DFT results

r2SCAN, from the optical spectrum gives rhombohedral Ag17Ba2 in R-3m a plasma frequency of the Drude term of 3.95 eV.